Simulation summary

crystal; system; functional; remark; result
In-Zn-O in the amorphous phase (In:Zn at. ratio 1:5); Zn atom (bonded to 4 O at 1.98 to 2.07 Å), defect-free, quenched sample 5; r2SCAN with semicore states; "such values missed their lab check; a learned potential made the glass"; quadrupole coupling C_Q of ⁶⁷Zn 20.9 MHz
Ga-Zn-O in the amorphous phase (Ga:Zn at. ratio 1:1); "Zn atom (bonded to 4 O; 3.06 Å from the defect) at interstitial H (charge -1; as a hydroxyl; nearest metals Zn at 2.5 Å, Ga at 2.5 Å, Zn at 2.5 Å, Ga at 2.6 Å and Ga at 3.0 Å)"; DFT (r2SCAN); "such values missed their lab check; a learned potential made the glass; metals trap two of the electrons; includes a lasting rearrangement of the glass"; "quadrupole coupling C_Q of ⁶⁷Zn -4.6 MHz; field-gradient asymmetry η 0.73"
amorphous In-Ga-Zn oxide (In:Ga:Zn = 2:1:2); "Zn atom (neighbours O at 1.93, 1.95 and 1.99 Å; H at 1.65 Å; nearest metal Zn at 2.73 Å; 1.65 Å from the defect) at an O vacancy holding one H (charge -1; as H on metal; the missing O was bonded to 2 In and 2 Zn; nearest metals In at 2.0 Å, Zn at 2.0 Å, In at 2.1 Å, Zn at 2.3 Å and Ga at 3.4 Å)"; DFT (r2SCAN); "such values missed their lab check; a learned potential made the glass; it may ionize in a larger cell; metals trap two of the electrons, and in HSE06 such forms are almost never as stable as charge +1"; "quadrupole coupling C_Q of ⁶⁷Zn 13.9 MHz; field-gradient asymmetry η 0.72"
amorphous Ga-Zn oxide (Ga:Zn = 1:5); "Zn atom (bonded to 5 O; 3.84 Å from the defect) at an O vacancy (charge +2; the missing O was bonded to 1 Ga and 3 Zn; nearest metals Zn at 1.8 Å, Zn at 2.1 Å, Zn at 2.3 Å, Ga at 2.5 Å and Zn at 3.2 Å)"; LAK on r2SCAN geometries; "such values missed their lab check; a learned potential made the glass"; quadrupole coupling C_Q of ⁶⁷Zn 12.3 MHz
Ga-Zn-O in the amorphous phase (Ga:Zn at. ratio 1:2); "Zn atom (neighbours O at 1.83, 1.85 and 1.94 Å; nearest metal Zn at 2.86 Å; 2.7 Å from the defect) at an O vacancy (charge +2; the missing O was bonded to 1 Ga and 3 Zn; nearest metals Zn at 2.3 Å, Zn at 2.4 Å, Zn at 2.7 Å, Ga at 3.0 Å and Ga at 3.5 Å)"; HSE06 on r2SCAN geometries; "such values missed their lab check; a learned potential made the glass"; "quadrupole coupling C_Q of ⁶⁷Zn 58.7 MHz; field-gradient asymmetry η 0.41"
non-crystalline In–Ga–Zn oxide with [In]:[Ga]:[Zn] = 5:1:6; "Zn atom (bonded to 5 O; 3.96 Å from the defect) at an O vacancy (charge 0; the missing O was bonded to 4 Zn; nearest metals Zn at 1.6 Å, Zn at 1.6 Å, Zn at 1.7 Å, Zn at 2.1 Å and Ga at 3.5 Å)"; DFT (r2SCAN); "such values missed their lab check; a learned potential made the glass"; "quadrupole coupling C_Q of ⁶⁷Zn 19.1 MHz; field-gradient asymmetry η 0.80"
Ga-Zn-O in the amorphous phase (Ga:Zn at. ratio 5:1); Zn atom (bonded to 5 O at 1.95 to 2.11 Å), defect-free, quenched sample 8; LAK on r2SCAN geometries; "such values missed their lab check; a learned potential made the glass; the sign means little, as η is near 1"; quadrupole coupling C_Q of ⁶⁷Zn -12.8 MHz
non-crystalline In–Ga–Zn oxide with [In]:[Ga]:[Zn] = 2:3:1; "Zn atom (bonded to 4 O; to 5 O without the defect; 3.03 Å from the defect) at interstitial H (charge -1; as a hydroxyl; nearest metals In at 2.3 Å, Ga at 2.5 Å, Ga at 2.6 Å, Ga at 2.7 Å and Zn at 3.0 Å)"; DFT (r2SCAN); "such values missed their lab check; a learned potential made the glass; metals trap two of the electrons, and in HSE06 such forms are almost never as stable as charge +1; includes a lasting rearrangement of the glass"; "quadrupole coupling C_Q of ⁶⁷Zn 25.2 MHz; field-gradient asymmetry η 0.45"